Q: What does vdW-DF3-opt1 give for Pb₃S₂Se (space group P6₃/mmc, No. 194)?
A: The orientationally averaged effective hole mass (harmonic average) is 0.270 m_0.

Q: What does DFT (LDA) give for Sr₂Ca₂Sb₂Se (space group I4/mmm, No. 139)?
A: The orientationally averaged effective hole mass (harmonic average) is 0.262 m_0.

Task: estimate the EV93 result for CS2 (space group Pbcn) (at 1.5 GPa) (remark: doubtful).
Answer: orientationally averaged effective hole mass (harmonic average) 1.028 m_0

Task: estimate the r2SCAN+D3(BJ) result for C6N6O3 (space group P21) (+1.5% biaxial strain in the (001) plane) (remark: doubtful).
Answer: orientationally averaged effective hole mass (harmonic average) 5.436 m_0